Formula; Symmetry; Case; Method; Remark; E_surf [J/m2]
Ag3Ge5P6; I-43m; (411) face; DFT-r2SCAN; perhaps lowered by a distortion; 0.92
copper(II) metaphosphate; C2/c; (10-1) face; r2SCAN+U+rVV10; -; 0.67
NaO2Y2; I4/mmm; (001) face; r2SCAN+rVV10; -; 0.43
AlF5Mg; C2/c; (10-2) face; DFT-r2SCAN; -; 0.65